We ran r2SCAN meta-GGA on CrMn5Al2Si10 (P2, no. 3) and found that its ρ_calc is 5.21 g/cm³, its energy relative to competing phases is 68 meV per atom, its cohesive energy of the solid is 4.28 eV/atom and its total density of states (TDOS) at EF is 0.12 per eV per atom.